Simulation summary

monoclinic Fe₄NiPd₂Pt₂ (C2/m, monoclinic)
functional: r2SCAN + spin-orbit coupling
μ_orb of Ni (spins ∥ [203]): 0.053 μB
μ_orb of Pd (spins ∥ [203]): 0.029 μB
Ni orbital magnetic moment (spin quantization axis along b): 0.048 μB
Pd orbital magnetic moment (spin quantization axis along b): 0.023 μB
Pt orbital magnetic moment (spin quantization axis along b): 0.111 μB

tetragonal Sc₂MnAg (P4/mmm, tetragonal)
functional: r2SCAN + spin-orbit coupling
orbital moment per Sc atom (M ∥ c): 0.003 μB
orbital moment per Mn atom (M ∥ c): 0.013 μB
Sc orbital moment for magnetization along the a axis: -0.002 μB
Mn orbital moment for magnetization along the a axis: 0.011 μB

tetragonal MgMnPd₂ (P4/mmm, tetragonal)
functional: r2SCAN + spin-orbit coupling
orbital moment per Mn atom (M ∥ c): 0.011 μB
orbital moment per Pd atom (M ∥ c): 0.017 μB
Mn orbital moment for magnetization along the a axis: 0.008 μB
Pd orbital moment for magnetization along the a axis: 0.016 μB

TlFe(SO4)2 (R-3)
functional: r2SCAN + spin-orbit coupling
orbital magnetic moment of iron with spins along [0.02 1 −0.01]: 0.015 μB
orbital magnetic moment of iron with spins along [1 0.46 −0.08]: 0.015 μB

monoclinic Fe₂Pd₃Pt₂ (C2/m, monoclinic)
functional: r2SCAN + spin-orbit coupling
Fe orbital magnetic moment (spin quantization axis along b): 0.071 μB
Pt orbital magnetic moment (spin quantization axis along b): 0.125 μB
orbital magnetic moment of iron with spins along [0.44 0 1]: 0.062 μB
orbital magnetic moment of platinum with spins along [0.44 0 1]: 0.115 μB

orthorhombic Fe₂CoPt₆ (Fmmm, orthorhombic)
functional: r2SCAN + spin-orbit coupling
orbital moment per Fe atom (M ∥ c): 0.057 μB
orbital moment per Co atom (M ∥ c): 0.024 μB
Fe orbital moment for magnetization along the a axis: 0.057 μB
Co orbital moment for magnetization along the a axis: 0.027 μB

monoclinic CuVTe₂ (P2₁/m, monoclinic)
functional: r2SCAN + spin-orbit coupling
orbital magnetic moment of vanadium with spins along [1 0 0.17]: -0.012 μB

monoclinic CoNi₃Pd (P2₁/m, monoclinic)
functional: r2SCAN + spin-orbit coupling
orbital magnetic moment of cobalt with spins along [1 0 −0.55]: 0.085 μB
orbital magnetic moment of palladium with spins along [1 0 −0.55]: 0.022 μB
orbital magnetic moment of cobalt with spins along [0.97 0 1]: 0.083 μB
orbital magnetic moment of palladium with spins along [0.97 0 1]: 0.024 μB

rhombohedral Y₂CoRu₃ (R3̄m, rhombohedral)
functional: r2SCAN + spin-orbit coupling
orbital moment per Y atom (M ∥ c): -0.008 μB
Ru orbital moment for magnetization along the a axis: -0.001 μB